{"formula": "a free-standing (-101) film of 8 cation layers cut from monoclinic (P21/c) HfO2", "case": "with 2 × (O replaced by 2 F) on each face per 35 Å² cell", "xc": "PBEsol on r2SCAN+rVV10 geometries", "remark": "not checked against measurements", "surface energy (mean of both faces, relative to the crystal and free HF and H2O at 0 K) [J m⁻²]": -0.42, "E − E_ref (ref.: bulk monoclinic P21/c with isolated HF and H2O at 0 K) [meV per cation]": -112.8, "reaction energy ΔEr of the pristine film with HF, releasing H2O, per O replaced by 2 F (negative if favourable) [eV]": -2.070, "magnitude of the vacuum-level offset between the two faces [eV]": 0.00}
{"formula": "a free-standing (100) film of 8 cation layers cut from tetragonal (P42/nmc) ZrO2", "case": "indexed on a 3.6 × 3.6 × 5.2 Å cell, with 3 × (O replaced by 2 F) on each face per 37 Å² cell", "xc": "r2SCAN+rVV10", "remark": "not checked against measurements; it may have no barrier to the lower form; only metastable", "surface energy (mean of both faces, relative to the crystal and free HF and H2O at 0 K) [J m⁻²]": -0.80, "E − E_ref (ref.: bulk monoclinic P21/c with isolated HF and H2O at 0 K) [meV per cation]": -171.4, "ΔE above the lowest-energy configuration found for the same film [meV per cation]": 59, "magnitude of the vacuum-level offset between the two faces [eV]": 0.12}
{"formula": "a free-standing (110) film of 8 cation layers cut from polar orthorhombic (Pca21) Hf0.5Zr0.5O2", "case": "polar axis c, Hf and Zr in alternate planes, with 1 × (O replaced by 2 F) on each face per 37 Å² cell", "xc": "one-shot HSE06 on r2SCAN+rVV10 orbitals and geometries", "remark": "not checked against measurements", "surface energy (mean of both faces, relative to the crystal and free HF and H2O at 0 K) [J m⁻²]": 0.26, "E − E_ref (ref.: bulk monoclinic P21/c with isolated HF and H2O at 0 K) [meV per cation]": 140.9, "energy of the parent bulk crystal relative to the bulk monoclinic (P21/c) phase [meV per cation]": 66.7, "reaction energy ΔEr of the pristine film with HF, releasing H2O, per O replaced by 2 F (negative if favourable) [eV]": -3.065, "change in ionization potential relative to the bare film (from the bulk VBM, averaged over both surfaces) [eV]": 2.16}